First-principles data

Si(111) slab with every first-layer Si singly terminated by H, N atom (in N2, which has no bond to the surface; bonded to N; one of 2 alike) of reacted N2O (split into N2 (with no bond to the surface) and O (on Si)), coverage 0.87 per nm²; r²SCAN ΔSCF on r²SCAN+rVV10 geometries (remark: other products may be lower; less sure, as electrons probably drifted into a level that the hole pulls down; a charge-transfer final state, so the main line may lie higher); nitrogen 1s ionisation energy referred to the adsorbate-free surface's vacuum level after calibration against a single measured line 406.18 eV
α-cristobalite SiO2(101) with 4.9 single silanols per nm², N atom (in C4H13N2Si; bonded to 2 C and Si; accepting an H bond from O) of the adsorbed product of the step O-H* + SiH(NMe2)3 → O-SiH(NMe2)2* + HNMe2, coverage 0.61 per nm²; HSE06 ΔSCF on r²SCAN+rVV10 geometries (remark: its lab check passed, but had no case like this; the product may have lower forms); nitrogen 1s ionisation energy referred to the adsorbate-free surface's vacuum level after calibration against a single measured line 404.55 eV
bare β-Si3N4(0001), surface N atom (bonded to 3 Si, and to Zn of the adsorbate; 1.7 Å below the adsorbate-free surface's top heavy atom) beside reacted ZnEt2 (split into C2H5Zn (on N and Si) and C2H5 (on Si)), coverage 0.67 per nm²; r²SCAN ΔSCF on r²SCAN+rVV10 geometries (remark: its lab check passed, but had no case like this; the surface is metastable, as it has a lower form; other products may be lower); nitrogen 1s ionisation energy referred to the adsorbate-free surface's vacuum level after calibration against a single measured line 402.76 eV; N 1s binding energy shift relative to the substrate peak 0.12 eV; initial-state contribution to the N 1s core-level shift relative to the substrate peak 0.25 eV; ΔBE_final(N 1s) vs. substrate peak -0.13 eV
clean Cu(111) surface, N atom (in C6H6N; bonded to H and C, and to 2 Cu of the surface) of the adsorbed product of the step aniline → NHPh* + H* (aniline dissociates at a bond to H), coverage 1.14 per nm²; PBEsol ΔSCF on r²SCAN+rVV10 geometries (remark: its lab check passed, but had no case like this; the product may have lower forms); N 1s core-level binding energy (CLBE, Fermi-level reference, aligned to one measured peak) 397.98 eV
clean Mo(110) surface, N atom (bonded to 2 C and Sn; one of 2 alike) of intact adsorbed Sn(NMe2)4, coverage 0.89 per nm²; PBEsol ΔSCF on r²SCAN+rVV10 geometries (remark: its lab check passed, but had no case like this; at best metastable, as a reacted form is lower); N 1s core-level binding energy (CLBE, Fermi-level reference, aligned to one measured peak) 397.79 eV
1 ML H(fcc)/Ru(0001), N atom (in C9H24NO3Si, which has no bond to the surface; bonded to 3 H and C; donating an H bond to O) of reacted (3-aminopropyl)triethoxysilane (turned into C9H24NO3Si (with H from the slab, with no bond to the surface)), coverage 0.63 per nm²; RPBE ΔSCF on r²SCAN+rVV10 geometries (remark: its lab check passed, but had no case like this; other products may be lower; a charge-transfer final state, so the main line may lie higher); N 1s core-level binding energy (CLBE, Fermi-level reference, aligned to one measured peak) 401.96 eV
Ir(111) surface with a 1/4 ML (2×2) oxygen overlayer in fcc hollow sites, N atom (bonded to 3 H, and to Ir of the surface) of intact adsorbed NH3, coverage 0.98 per nm²; r²SCAN ΔSCF on r²SCAN+rVV10 geometries; N 1s core-level binding energy (CLBE, Fermi-level reference, aligned to one measured peak) 400.20 eV
surface-hydroxylated m-HfO$_2$($\bar{1}$11) (2.3 OH_t and 2.3 OH_br per nm²), N atom (in C6H18N3Zr; bonded to 2 C and Zr, and to Hf of the surface; one of 2 alike) of the adsorbed product of the step O-H* + Zr(NMe2)4 → O-Zr(NMe2)3* + HNMe2, coverage 0.76 per nm²; HSE06 ΔSCF on r²SCAN+rVV10 geometries (remark: its lab check passed, but had no case like this; the product may have lower forms); nitrogen 1s ionisation energy referred to the adsorbate-free surface's vacuum level after calibration against a single measured line 403.13 eV